{"formula": "orthorhombic MoTa", "sg": "Cmmm", "xc": "r2SCAN meta-GGA", "density of states within about 0.2 eV of the Fermi level [states/eV per atom]": 0.717, "mean Fermi velocity [10⁵ m/s]": 6.513}
{"formula": "HfSeTe", "case": "nanosheet", "xc": "DFT (PBEsol)", "density of states within about 0.2 eV of the Fermi level [states/eV per atom]": 0.244}
{"formula": "ReMoS4", "case": "nanosheet, -0.8% biaxial strain in its plane", "xc": "DFT-LDA", "density of states within about 0.2 eV of the Fermi level [states/eV per atom]": 0.466, "energy relative to the unstrained cell [meV/atom]": 1.405, "mean in-plane stress, positive in tension [N/m]": -1.061}
{"formula": "hexagonal HfMgSi", "sg": "P6_3/mmc", "xc": "DFT (PBE)", "density of states within about 0.2 eV of the Fermi level [states/eV per atom]": 0.657}
{"formula": "hexagonal MnCo", "sg": "P-6m2", "xc": "DFT (PBEsol)", "density of states within about 0.2 eV of the Fermi level [states/eV per atom]": 1.289, "mean Fermi velocity [10⁵ m/s]": 3.176}
{"formula": "IrRhCo2", "sg": "R-3m", "xc": "r2SCAN meta-GGA", "density of states within about 0.2 eV of the Fermi level [states/eV per atom]": 1.086, "mean Fermi velocity [10⁵ m/s]": 3.885, "spin polarisation near the Fermi level [%]": -50.60, "largest spin moment on one atom [μB]": 2.087}
{"formula": "orthorhombic Al2CuAgNi2", "sg": "Amm2", "xc": "DFT (PBE)", "density of states within about 0.2 eV of the Fermi level [states/eV per atom]": 0.374}
{"formula": "cubic Ni2Th", "sg": "Fd-3m", "case": "on the lattice of ThIr2", "xc": "DFT-LDA", "density of states within about 0.2 eV of the Fermi level [states/eV per atom]": 1.323, "largest spin moment on one atom [μB]": 0.000}
{"formula": "rhombohedral TaSi4C3Ge2", "sg": "R3m", "xc": "optB88-vdW", "density of states within about 0.2 eV of the Fermi level [states/eV per atom]": 0.322}
{"formula": "hexagonal Mn2STe", "sg": "P-6m2", "case": "+3.6% shear strain between [11-20] and [0001]", "xc": "PBE+D2", "remark": "doubtful", "density of states within about 0.2 eV of the Fermi level [states/eV per atom]": 0.128}
{"formula": "Sc4Te2Se", "sg": "R-3m", "case": "-3% biaxial strain in the (0001) plane", "xc": "DFT-LDA", "density of states within about 0.2 eV of the Fermi level [states/eV per atom]": 0.940}
{"formula": "rhombohedral Bi2P2S3", "sg": "R-3m", "xc": "DFT (PBEsol)", "density of states within about 0.2 eV of the Fermi level [states/eV per atom]": 0.282}
{"formula": "trigonal WHfCN", "sg": "P3m1", "xc": "DFT (PBEsol)", "density of states within about 0.2 eV of the Fermi level [states/eV per atom]": 0.358, "mean Fermi velocity [10⁵ m/s]": 3.689}
{"formula": "orthorhombic FeMo", "sg": "Cmme", "xc": "r2SCAN meta-GGA", "density of states within about 0.2 eV of the Fermi level [states/eV per atom]": 0.647, "spin polarisation near the Fermi level [%]": -0.25, "largest spin moment on one atom [μB]": 2.845}
{"formula": "trigonal MoWN2", "sg": "P-3m1", "case": "+3% shear strain between [0001] and [1-100]", "xc": "DFT (PBE)", "density of states within about 0.2 eV of the Fermi level [states/eV per atom]": 0.453, "mean Fermi velocity [10⁵ m/s]": 7.118, "energy relative to the unstrained cell [meV/atom]": 7.679, "shear stress [GPa]": 8.095}
{"formula": "trigonal Al2Cu2Ag2Au3", "sg": "P3m1", "xc": "revPBE", "density of states within about 0.2 eV of the Fermi level [states/eV per atom]": 0.278}